DFT results

We ran DFT (r2SCAN) on the arsenic vacancy near the interface between HfO₂ and In-terminated InAs(001) (distance into InAs from interface 1 of 1.9 Å, interface 1 being the upper (001) face of InAs with cation termination, against HfO₂, neighbours 4 In) (remark: one site in one model; shallow levels aren't counted) and found that its stable charge from the valence band maximum to the conduction band minimum of InAs is 1 e.